Relaxed structures from a DFT study of interstitial O near the interface of amorphous Al2O3 on amorphous InGa3Zn2O8

They can include metastable forms and reference structures, such as a clean host or a free molecule. Learned potentials proposed many of the starting structures, and made any amorphous part.

A periodic cell (Al52Ga30In10O159Zn20, net moment 2 μB), relaxed in r2SCAN:
271
Lattice="11 0 0 0 11 0 0 0 25.3497" pbc="T T T"
Ga 8.366 3.904 0.241
O 7.874 9.381 0.237
O 0.288 9.909 0.29
In 2.514 3.9 0.465
Zn 7.604 0.347 0.71
Zn 3.606 0.664 0.688
O 5.603 7.204 0.732
Ga 9.596 9.081 0.938
Ga 5.539 5.236 0.97
Ga 3.447 7.353 1.007
O 5.794 3.184 1.216
O 3.685 5.476 1.159
O 8.97 5.455 1.163
O 1.52 7.729 1.196
In 0.002 6.182 1.255
O 8.984 2.81 1.618
O 2.998 2.275 1.689
Zn 10.928 2.856 1.715
O 3.311 10.069 1.714
O 0.37 0.976 1.793
Zn 1.451 9.711 1.911
O 9.015 10.555 2.135
O 6.288 0.341 2.152
O 0.817 4.443 2.327
O 9.887 7.782 2.335
Ga 6.058 2.079 2.625
O 6.022 5.49 2.799
Zn 8.319 6.368 2.782
O 3.947 7.799 2.795
O 7.286 7.97 3.092
Ga 10.307 0.358 3.206
Zn 8.714 3.632 3.306
Ga 5.645 7.268 3.341
Ga 3.875 9.812 3.441
In 7.31 9.995 3.425
Ga 2.845 1.985 3.473
O 0.405 9.806 3.623
O 7.317 2.394 3.941
O 4.671 2.504 3.878
Zn 4.811 4.547 3.93
O 0.988 6.692 3.873
Ga 10.75 8.04 3.961
O 2.896 0.303 4.115
Ga 1.302 4.776 4.088
O 10.035 1.835 4.345
O 8.732 5.204 4.325
Zn 2.832 7.109 4.358
O 5.461 9.72 4.359
O 1.785 2.916 4.607
O 3.134 5.186 4.68
O 8.686 10.636 4.9
O 3.026 8.88 5.065
Zn 1.669 10.296 5.143
Ga 8.323 1.478 5.243
O 5.225 7.165 5.175
Ga 5.486 2.392 5.592
O 5.93 4.2 5.623
O 10.064 7.931 5.639
O 0.536 4.677 5.823
Zn 10.715 2.901 5.965
Ga 4.743 8.827 5.975
O 6.669 1.103 6.126
In 7.834 4.941 6.232
Zn 4.833 5.808 6.436
O 8.769 2.821 6.555
In 2.45 3.846 6.576
Zn 10.772 6.277 6.633
In 9.056 9.443 6.626
O 0.611 10.27 6.693
O 4.054 2.407 6.764
O 4.63 10.42 6.995
O 7.029 9.026 7.108
O 9.219 5.67 7.529
O 1.307 7.049 7.536
Ga 6.428 10.769 7.453
O 1.001 2.526 7.568
Zn 1.471 0.645 7.716
O 6.354 5.864 7.681
O 3.641 5.081 7.754
O 4.267 7.992 7.758
Ga 0.874 8.762 7.799
O 8.596 0.118 7.98
Ga 4.429 1.877 8.479
In 8.073 2.186 8.528
O 10.096 8.931 8.507
Ga 3.902 9.746 8.626
O 6.121 1.153 8.748
Zn 2.921 6.71 8.677
In 6.215 7.716 8.756
O 3.141 0.66 8.863
Ga 5.511 4.741 9.035
O 2.102 9.381 8.974
O 7.214 3.943 9.286
Zn 8.951 5.036 9.32
O 0.184 0.675 9.431
Ga 0.543 2.655 9.471
O 9.747 3.105 9.627
O 5.556 9.62 9.569
Ga 9.578 10.755 9.606
O 4.483 3.246 9.707
O 1.697 4.057 9.926
Ga 9.583 7.854 9.946
O 4.941 6.254 9.96
O 7.862 7.254 9.955
O 10.279 6.231 10.311
Zn 1.84 10.964 10.281
Zn 6.415 0.08 10.511
O 8.26 0.881 10.474
O 2.374 7.062 10.72
Ga 3.15 3.25 11.028
O 9.8 9.431 10.998
O 1.739 1.856 11.135
In 0.973 5.508 11.246
O 3.053 9.971 11.36
In 9.041 2.488 11.654
Zn 7.735 6.363 11.714
Ga 4.265 6.483 11.69
O 3.333 4.849 12.044
Ga 2.25 8.477 11.979
O 10.653 3.796 12.147
O 8.291 4.549 12.13
O 5.686 0.468 12.274
O 5.989 6.977 12.343
O 4.068 2.296 12.515
Zn 3.701 0.323 12.565
O 10.198 1.076 12.822
Ga 0.987 1.457 12.791
Ga 9.815 9.133 12.854
O 3.506 7.617 13.046
O 8.461 7.859 12.964
O 0.633 8.412 13.003
Ga 5.933 2.07 13.277
O 0.695 5.724 13.327
O 1.94 0.064 13.491
O 7.902 2.19 13.524
Ga 6.692 8.231 13.511
O 6.01 3.892 13.615
Zn 4.019 4.099 13.678
Al 7.822 4.138 13.834
O 6.628 10.049 13.784
O 1.272 2.833 13.921
Al 0.097 4.179 13.924
Al 0.732 7.155 14.294
O 9.685 10.062 14.447
Ga 9.388 0.988 14.579
O 9.474 4.065 14.639
O 7.505 5.691 14.768
Al 3.752 7.573 14.854
O 4.177 5.751 14.997
O 5.472 1.469 15.054
O 5.761 7.664 15.079
O 3.399 9.392 15.109
Al 2.018 10.524 15.148
O 2.096 6.914 15.323
O 10.337 7.337 15.326
Al 6.442 10.972 15.273
O 3.253 3.48 15.493
Al 5.865 5.814 15.564
Al 1.486 2.582 15.749
Al 8.774 6.549 15.73
O 0.826 4.363 15.773
Al 2.544 5.204 15.826
O 8.033 0.475 15.886
O 10.53 1.962 15.857
O 2.295 1.024 16.016
Al 9.962 9.044 15.955
O 0.694 9.707 16.035
Al 4.767 2.762 16.147
O 8.28 8.268 16.102
Al 9.786 3.598 16.403
O 5.829 4.17 16.445
O 5.77 9.882 16.47
Al 6.6 8.27 16.72
Al 4.107 9.445 16.748
O 9.014 5.241 16.94
O 8.11 2.932 16.984
O 4.103 7.726 17.014
O 6.703 6.415 17.159
Al 7.327 4.497 17.364
Al 8.009 1.266 17.484
O 2.626 5.354 17.582
O 2.938 10.28 17.642
O 4.369 2.006 17.651
O 1.601 2.644 17.74
Al 1.192 9.684 17.769
Al 2.736 1.105 17.901
Al 2.926 7.028 18.131
O 10.258 9.179 18.1
O 10.384 3.529 18.185
O 1.471 8.019 18.232
O 6.589 0.66 18.329
Al 1.274 4.395 18.358
O 9.429 0.874 18.468
Al 10.995 1.867 18.525
O 6.894 8.594 18.451
O 0.966 0.28 18.571
O 0.194 5.788 18.581
Al 9.529 5.122 18.946
Al 7.31 6.893 18.923
Al 10.825 7.496 18.953
O 7.573 4.846 19.086
O 9.062 6.932 19.077
Al 5.201 1.617 19.209
Al 9.533 10.309 19.341
Al 6.444 10.11 19.397
O 4.779 9.41 19.637
O 3.459 1.009 19.664
O 3.528 6.84 19.762
O 6.043 2.962 20.128
O 1.965 4.29 20.072
O 6.03 6.496 20.094
O 0.551 1.959 20.239
O 8.039 10.134 20.219
Al 1.066 0.21 20.474
Al 6.223 4.754 20.535
O 5.776 0.515 20.621
Al 4.971 7.886 20.626
O 2.182 9.797 20.588
O 9.864 4.752 20.666
O 0.261 7.552 20.675
Al 3.857 10.542 20.669
Al 3.02 5.543 20.824
O 10.519 10.381 20.77
Al 1.386 3.075 21.255
O 4.444 4.644 21.394
Al 6.646 1.865 21.484
Al 0.113 5.879 21.533
Al 1.807 8.199 21.534
O 6.319 8.657 21.583
O 1.868 6.289 21.926
O 3.667 8.223 21.886
Al 7.695 9.612 21.887
O 8.334 2.381 21.969
O 7.27 4.916 22.036
Al 8.963 4.255 22.15
O 1.09 0.459 22.272
O 2.764 2.494 22.267
O 0.471 4.006 22.401
O 3.993 10.965 22.482
Al 10.71 10.219 22.595
Al 4.207 3.442 22.682
O 9.181 9.087 22.714
O 7.186 0.137 22.845
O 5.702 2.506 22.849
O 9.846 6.07 22.763
O 0.904 8.873 23.041
Al 2.563 0.862 23.056
O 5.079 6.409 23.43
Al 8.528 1.395 23.46
Al 6.653 5.787 23.462
Al 4.286 7.928 23.486
Al 5.457 10.823 23.522
Al 9.316 7.507 23.557
O 10.023 0.498 23.883
O 9.319 3.788 23.949
Al 0.088 3.971 24.087
O 7.649 7.14 24.052
O 5.459 9.162 24.144
O 4.099 3.513 24.444
O 2.959 8.031 24.639
O 2.154 0.57 24.709
Al 5.752 2.614 24.779
O 6.696 4.6 24.844
Al 1.135 8.41 24.787
O 5.161 0.887 24.891
O 7.584 1.94 24.869
O 0.977 5.169 25.005
O 10.347 7.718 24.99
O 0.548 2.6 25.106
Al 6.647 8.22 25.084
Al 0.448 0.76 25.258

A periodic cell (Al52Ga30In10O159Zn20, charge +2), relaxed in r2SCAN:
271
Lattice="11 0 0 0 11 0 0 0 25.3497" pbc="T T T"
Ga 8.358 3.874 0.227
O 7.873 9.372 0.228
O 0.281 9.897 0.292
In 2.503 3.887 0.437
Zn 7.578 0.328 0.718
Zn 3.601 0.658 0.685
O 5.593 7.161 0.689
Ga 9.587 9.078 0.936
Ga 5.531 5.203 0.965
Ga 3.42 7.317 1.015
O 8.941 5.44 1.148
O 5.79 3.178 1.215
O 3.674 5.448 1.177
In 10.975 6.176 1.238
O 1.509 7.714 1.206
O 8.97 2.803 1.622
O 2.987 2.272 1.671
Zn 10.916 2.861 1.697
O 3.289 10.084 1.732
O 0.362 0.982 1.776
Zn 1.437 9.694 1.913
O 8.986 10.543 2.142
O 6.267 0.327 2.166
O 0.779 4.457 2.316
O 9.857 7.773 2.329
Ga 6.02 2.063 2.618
O 6.001 5.489 2.798
Zn 8.296 6.371 2.763
O 3.936 7.798 2.783
O 7.248 7.975 3.056
Ga 10.289 0.366 3.166
Zn 8.664 3.628 3.296
Ga 5.622 7.262 3.338
Ga 2.801 1.982 3.447
Ga 3.849 9.849 3.453
In 7.286 9.989 3.45
O 0.368 9.811 3.611
O 4.627 2.509 3.859
Zn 4.755 4.534 3.876
O 0.944 6.707 3.88
O 7.247 2.405 3.965
Ga 10.696 8.053 3.962
O 2.845 0.321 4.137
Ga 1.254 4.808 4.068
O 9.976 1.833 4.293
O 8.701 5.207 4.308
Zn 2.783 7.129 4.309
O 5.424 9.752 4.388
O 1.739 2.945 4.557
O 3.115 5.208 4.693
O 8.633 10.643 4.941
O 2.971 8.889 5.045
Zn 1.602 10.3 5.138
Ga 8.284 1.481 5.237
O 5.207 7.21 5.175
Ga 5.474 2.407 5.557
O 5.875 4.227 5.615
O 10.02 7.961 5.642
Zn 10.666 2.904 5.84
O 0.497 4.686 5.813
Ga 4.656 8.849 5.97
O 6.642 1.128 6.172
In 7.781 4.95 6.202
Zn 4.769 5.823 6.354
O 8.732 2.849 6.514
In 2.414 3.817 6.5
Zn 10.705 6.29 6.591
O 4.011 2.396 6.71
In 9.059 9.508 6.685
O 0.54 10.251 6.698
O 4.535 10.434 6.996
O 7.031 9.095 7.2
O 0.906 2.447 7.416
O 9.135 5.733 7.507
O 1.282 7.003 7.51
Ga 6.316 10.775 7.456
O 6.261 5.978 7.635
Zn 1.446 0.587 7.719
O 3.629 5.053 7.703
O 4.196 8.02 7.763
Ga 0.815 8.711 7.779
O 8.72 0.193 8.084
Ga 4.379 1.86 8.418
In 7.973 2.202 8.482
O 10.065 8.818 8.472
Zn 2.881 6.692 8.625
Ga 3.818 9.754 8.646
O 6.067 1.162 8.734
In 6.138 7.787 8.793
O 3.068 0.682 8.85
Ga 5.357 4.776 8.903
O 2.006 9.409 8.948
O 7.056 3.992 9.065
Ga 0.291 2.709 9.176
Zn 8.718 5.109 9.269
O 9.586 3.212 9.545
O 0.177 0.835 9.649
O 4.407 3.246 9.632
O 5.47 9.703 9.582
O 1.532 3.92 9.808
Ga 9.515 10.912 9.775
O 4.753 6.258 9.894
Ga 9.453 7.891 9.921
O 7.733 7.264 10.027
Zn 1.832 10.973 10.321
O 10.021 6.226 10.435
Zn 6.234 0.236 10.578
O 8.159 0.994 10.57
O 2.196 6.829 10.716
Ga 2.984 3.236 10.784
O 9.751 9.459 10.987
In 0.694 5.329 11.214
O 2.969 9.789 11.309
O 2.357 1.654 11.464
Ga 3.97 6.256 11.572
In 9.124 2.551 11.692
Zn 7.985 6.301 11.798
Ga 2.155 8.324 11.934
O 3.362 4.537 12.046
O 5.266 1.01 12.076
O 10.957 3.49 12.092
O 8.196 4.445 12.154
O 5.823 7.938 12.182
O 5.885 6.554 12.293
Zn 3.614 0.169 12.506
O 10.248 0.989 12.807
Ga 1.013 1.508 12.78
Ga 9.867 9.153 12.844
O 3.409 7.405 12.976
O 8.494 7.85 12.995
O 0.595 8.321 12.994
O 0.622 5.637 13.304
Ga 6.181 1.794 13.433
O 1.92 0.015 13.486
O 8.025 2.096 13.647
O 5.986 3.635 13.646
Zn 4.133 4.125 13.745
Ga 6.893 8.507 13.694
Al 7.816 4.057 13.846
Al 0.148 4.043 13.871
O 6.702 10.283 13.871
O 1.363 2.751 14.032
Al 0.703 7.055 14.29
O 9.702 10.014 14.458
Ga 9.441 0.933 14.606
O 9.523 4.008 14.605
O 7.504 5.609 14.767
Al 3.747 7.501 14.779
O 4.229 5.719 14.985
O 5.811 7.655 15.025
O 3.396 9.303 15.063
Al 2.027 10.476 15.13
O 5.537 1.418 15.187
O 2.105 6.819 15.279
O 10.348 7.29 15.357
O 3.309 3.45 15.507
Al 6.522 10.957 15.46
Al 5.896 5.815 15.6
Al 8.781 6.5 15.717
Al 1.514 2.503 15.81
O 0.839 4.297 15.844
Al 2.55 5.138 15.843
O 10.574 1.906 15.893
O 8.144 0.391 16.006
O 2.35 0.948 16.04
O 8.268 8.238 16.045
Al 9.978 9.007 15.971
O 0.715 9.662 16.04
Al 4.812 2.749 16.191
Al 9.863 3.577 16.385
O 5.858 4.165 16.476
O 5.768 9.814 16.531
Al 6.615 8.227 16.747
Al 4.101 9.363 16.703
O 9.049 5.206 16.933
O 8.164 2.901 16.983
O 4.135 7.649 16.995
O 6.744 6.403 17.16
Al 7.375 4.45 17.363
Al 8.08 1.258 17.544
O 2.653 5.31 17.592
O 4.387 1.989 17.683
O 2.981 10.199 17.655
O 1.639 2.579 17.76
Al 1.223 9.639 17.766
Al 2.779 1.038 17.913
Al 2.955 6.982 18.128
O 10.267 9.133 18.095
O 10.426 3.492 18.197
O 1.493 7.971 18.232
O 6.622 0.642 18.33
Al 1.294 4.34 18.347
O 9.466 0.847 18.547
Al 0.032 1.821 18.541
O 6.948 8.56 18.466
O 1.002 0.224 18.581
O 0.228 5.744 18.616
Al 7.346 6.854 18.933
Al 10.848 7.455 18.94
Al 9.558 5.07 18.954
O 7.598 4.815 19.084
O 9.097 6.886 19.082
Al 5.22 1.59 19.222
Al 6.476 10.092 19.373
Al 9.551 10.254 19.359
O 3.488 0.952 19.674
O 4.839 9.36 19.688
O 3.563 6.804 19.76
O 6.059 2.933 20.14
O 1.99 4.244 20.066
O 6.062 6.465 20.101
O 8.049 10.079 20.242
O 0.58 1.907 20.253
Al 1.093 0.158 20.479
Al 6.243 4.718 20.531
O 5.803 0.48 20.625
Al 4.986 7.825 20.644
O 2.219 9.748 20.602
O 9.865 4.705 20.679
O 0.273 7.506 20.678
Al 3.892 10.505 20.687
Al 3.039 5.5 20.801
O 10.552 10.308 20.776
Al 1.411 3.034 21.256
O 4.461 4.625 21.405
Al 6.659 1.83 21.493
Al 0.119 5.813 21.547
Al 1.825 8.176 21.548
O 6.339 8.586 21.646
O 1.879 6.271 21.887
O 3.685 8.17 21.903
Al 7.709 9.588 21.916
O 8.341 2.348 21.971
O 7.275 4.886 22.037
Al 8.949 4.198 22.146
O 1.108 0.409 22.275
O 2.784 2.452 22.265
O 0.516 4.001 22.396
O 4.012 10.926 22.495
Al 10.725 10.189 22.605
Al 4.218 3.406 22.679
O 9.196 9.062 22.728
O 9.865 6.039 22.775
O 7.196 0.111 22.859
O 5.708 2.467 22.853
O 0.913 8.833 23.046
Al 2.577 0.825 23.058
O 5.093 6.398 23.429
Al 8.541 1.375 23.471
Al 6.674 5.762 23.461
Al 4.292 7.923 23.513
Al 5.47 10.816 23.542
Al 9.331 7.479 23.56
O 10.038 0.482 23.882
O 9.326 3.753 23.938
Al 0.092 3.968 24.075
O 7.66 7.115 24.052
O 5.474 9.146 24.15
O 4.107 3.508 24.438
O 2.157 0.549 24.709
O 2.959 8.01 24.653
Al 5.757 2.603 24.777
O 6.691 4.571 24.831
Al 1.132 8.392 24.797
O 5.17 0.875 24.91
O 7.589 1.924 24.875
O 0.974 5.172 24.993
O 10.347 7.702 24.999
O 0.56 2.599 25.094
Al 6.663 8.198 25.084
Al 0.451 0.752 25.248

A periodic cell (Al52Ga30In10O159Zn20, charge +1, net moment 1 μB), relaxed in HSE06:
271
Lattice="11 0 0 0 11 0 0 0 25.3497" pbc="T T T"
Ga 8.362 3.916 0.222
O 7.863 9.354 0.217
O 0.27 9.893 0.275
In 2.523 3.89 0.403
Zn 7.527 0.293 0.683
Zn 3.585 0.673 0.66
O 5.614 7.184 0.708
Ga 5.537 5.228 0.933
Ga 9.578 9.071 0.921
Ga 3.43 7.323 0.971
O 3.683 5.458 1.116
O 8.944 5.471 1.14
O 5.791 3.17 1.195
In 10.968 6.18 1.213
O 1.507 7.706 1.167
O 8.965 2.84 1.608
O 0.339 0.989 1.735
O 2.969 2.294 1.663
Zn 10.914 2.875 1.651
O 3.27 10.121 1.74
Zn 1.431 9.678 1.883
O 8.976 10.526 2.141
O 6.276 0.333 2.177
O 0.737 4.477 2.322
O 9.872 7.78 2.32
Ga 6.034 2.072 2.605
O 3.929 7.814 2.734
O 5.99 5.493 2.769
Zn 8.305 6.39 2.765
Ga 10.285 0.373 3.122
O 7.252 7.982 3.097
Zn 8.651 3.642 3.286
Ga 5.613 7.273 3.277
Ga 2.812 1.999 3.44
Ga 3.843 9.877 3.445
In 7.284 9.99 3.453
O 0.363 9.826 3.59
O 4.641 2.521 3.847
Zn 4.768 4.551 3.875
O 0.953 6.729 3.891
O 7.252 2.404 3.96
Ga 10.704 8.067 3.954
O 2.851 0.346 4.14
Ga 1.251 4.824 4.053
O 9.981 1.804 4.291
O 8.688 5.211 4.311
Zn 2.814 7.124 4.269
O 5.415 9.762 4.375
O 1.736 2.944 4.548
O 3.098 5.19 4.639
O 2.956 8.901 5.004
O 8.592 10.64 4.967
O 5.139 7.206 5.11
Zn 1.591 10.305 5.111
Ga 8.294 1.484 5.23
Ga 5.486 2.427 5.543
O 5.907 4.236 5.609
O 10.032 7.993 5.637
Zn 10.682 2.907 5.829
O 0.511 4.69 5.798
Ga 4.625 8.839 5.929
O 6.647 1.155 6.173
In 7.806 4.948 6.207
Zn 4.833 5.836 6.362
O 8.746 2.84 6.512
In 2.435 3.824 6.456
Zn 10.72 6.303 6.578
O 4.031 2.402 6.702
In 9.079 9.527 6.696
O 0.579 10.257 6.71
O 4.539 10.419 6.972
O 7.071 9.128 7.239
O 0.925 2.472 7.424
Ga 6.304 10.784 7.408
O 9.161 5.713 7.502
O 1.275 7.018 7.537
Zn 1.455 0.612 7.724
O 3.638 5.033 7.666
O 6.291 5.989 7.665
O 4.217 8.02 7.724
Ga 0.832 8.727 7.797
O 8.786 0.219 8.099
Ga 4.394 1.867 8.411
In 7.983 2.191 8.483
O 10.079 8.813 8.474
Zn 2.907 6.671 8.561
Ga 3.837 9.744 8.621
O 6.073 1.135 8.725
O 3.09 0.681 8.838
In 6.152 7.793 8.772
Ga 5.367 4.783 8.899
O 2.04 9.407 8.954
O 7.045 3.953 9.065
Ga 0.296 2.722 9.176
Zn 8.694 5.094 9.241
O 4.393 3.248 9.623
O 9.59 3.207 9.554
O 5.445 9.671 9.6
O 0.207 0.85 9.656
Ga 9.544 10.941 9.797
O 1.514 3.924 9.856
O 4.706 6.251 9.887
Ga 9.438 7.911 9.916
O 7.722 7.301 10.05
Zn 1.872 10.98 10.318
O 9.975 6.243 10.492
Zn 6.234 0.221 10.573
O 8.176 0.998 10.586
Ga 2.982 3.235 10.791
O 2.143 6.819 10.779
O 9.772 9.47 10.995
In 0.652 5.326 11.245
O 2.931 9.777 11.357
O 2.368 1.653 11.486
Ga 3.902 6.247 11.548
In 9.129 2.556 11.713
Zn 8.146 6.3 11.816
Ga 2.142 8.311 11.988
O 5.296 0.97 12.111
O 10.942 3.503 12.122
O 3.39 4.52 12.056
O 8.184 4.43 12.176
O 5.875 6.626 12.284
O 5.85 7.934 12.309
Zn 3.629 0.143 12.529
O 10.267 0.99 12.825
Ga 1.034 1.496 12.812
Ga 9.894 9.175 12.856
O 3.421 7.39 12.989
O 8.535 7.862 13.012
O 0.593 8.323 13.049
O 0.57 5.647 13.331
O 1.944 0.023 13.532
Ga 6.198 1.763 13.469
O 8.037 2.076 13.66
O 5.997 3.602 13.685
Zn 4.155 4.123 13.76
Ga 7.005 8.503 13.843
Al 0.138 4.04 13.902
Al 7.811 4.049 13.862
O 6.714 10.266 13.938
O 1.363 2.757 14.045
Al 0.675 7.047 14.338
O 9.692 10.018 14.474
Ga 9.437 0.936 14.622
O 9.51 3.996 14.63
O 7.499 5.609 14.779
Al 3.744 7.489 14.796
O 4.234 5.713 15
O 5.808 7.64 15.059
O 3.399 9.284 15.089
O 5.543 1.407 15.219
Al 2.043 10.474 15.171
O 2.102 6.801 15.283
O 10.323 7.29 15.411
O 3.318 3.449 15.517
Al 6.521 10.951 15.519
Al 5.896 5.807 15.627
Al 1.507 2.51 15.823
O 0.844 4.297 15.84
Al 8.752 6.494 15.766
O 10.57 1.909 15.896
Al 2.551 5.127 15.856
O 8.148 0.389 16.036
O 8.223 8.253 16.003
Al 9.971 9.016 15.994
O 0.709 9.661 16.04
O 2.346 0.963 16.055
Al 4.811 2.744 16.212
Al 9.845 3.559 16.404
O 5.855 4.163 16.502
O 5.755 9.795 16.563
Al 4.094 9.339 16.738
Al 6.592 8.212 16.787
O 9.037 5.184 16.946
O 8.152 2.889 17.006
O 4.13 7.626 17.014
O 6.769 6.394 17.167
Al 7.373 4.435 17.388
Al 8.07 1.249 17.574
O 2.649 5.301 17.599
O 2.949 10.199 17.628
O 4.384 1.982 17.7
O 1.635 2.583 17.767
Al 1.207 9.635 17.768
Al 2.772 1.034 17.92
Al 2.936 6.971 18.143
O 10.251 9.137 18.071
O 10.422 3.487 18.2
O 1.481 7.968 18.223
O 6.615 0.619 18.342
Al 1.288 4.343 18.36
O 9.475 0.857 18.545
Al 0.035 1.824 18.544
O 6.945 8.534 18.492
O 0.991 0.224 18.576
O 0.221 5.739 18.589
Al 9.565 5.073 18.955
Al 7.349 6.833 18.964
Al 10.85 7.44 18.953
O 7.596 4.811 19.099
O 9.097 6.88 19.068
Al 5.22 1.557 19.233
Al 9.563 10.266 19.348
Al 6.464 10.054 19.432
O 4.795 9.36 19.624
O 3.482 0.927 19.672
O 3.548 6.796 19.766
O 6.062 2.912 20.139
O 1.982 4.254 20.075
O 6.045 6.444 20.102
O 0.591 1.907 20.248
O 8.072 10.112 20.223
Al 1.091 0.158 20.474
Al 6.226 4.701 20.542
O 5.804 0.464 20.632
Al 4.991 7.842 20.618
O 2.19 9.738 20.584
O 9.874 4.712 20.674
O 0.279 7.499 20.67
Al 3.863 10.46 20.676
Al 3.035 5.503 20.827
O 10.552 10.317 20.765
Al 1.407 3.04 21.253
O 4.457 4.598 21.394
Al 6.67 1.815 21.49
Al 0.135 5.831 21.535
Al 1.815 8.153 21.529
O 6.347 8.642 21.537
O 1.89 6.259 21.925
O 3.685 8.205 21.87
Al 7.713 9.594 21.884
O 8.345 2.354 21.971
O 7.274 4.881 22.034
Al 8.961 4.221 22.145
O 1.101 0.407 22.266
O 2.776 2.45 22.26
O 0.501 3.988 22.39
O 4 10.929 22.477
Al 10.722 10.181 22.585
Al 4.223 3.385 22.664
O 9.191 9.062 22.708
O 7.201 0.114 22.84
O 5.71 2.449 22.846
O 9.868 6.035 22.764
Al 2.57 0.821 23.039
O 0.905 8.831 23.031
Al 6.654 5.769 23.443
O 5.09 6.407 23.416
Al 8.538 1.376 23.461
Al 9.328 7.478 23.537
Al 4.29 7.92 23.473
Al 5.467 10.812 23.505
O 10.033 0.479 23.864
O 9.322 3.765 23.939
O 7.657 7.117 24.018
Al 0.087 3.964 24.063
O 5.473 9.146 24.114
O 4.112 3.481 24.421
O 2.963 8.029 24.628
O 2.147 0.548 24.688
Al 5.765 2.582 24.766
O 6.694 4.585 24.826
Al 1.127 8.393 24.773
O 5.175 0.853 24.895
O 7.585 1.907 24.863
O 0.973 5.147 24.999
O 10.34 7.704 24.979
Al 6.651 8.189 25.046
O 0.557 2.591 25.067
Al 0.44 0.749 25.218
